Calculated properties

SCAN predicts that ordered Al<sub>0.5</sub>Ga<sub>0.5</sub>P (space group P-4m2, No. 115) has an excess enthalpy over a mechanical mixture of F-43m GaP and F-43m AlP of 2.627 meV/atom. SCAN gives Al3GaP4 (space group P-43m) an excess enthalpy over a mechanical mixture of F-43m GaP and F-43m AlP of 1.915 meV/atom. GFN1-xTB (tight binding) gives ordered Al<sub>0.25</sub>Ga<sub>0.75</sub>P (space group P-43m, No. 215) an excess enthalpy over a mechanical mixture of F-43m GaP and F-43m AlP of -34.48 meV/atom.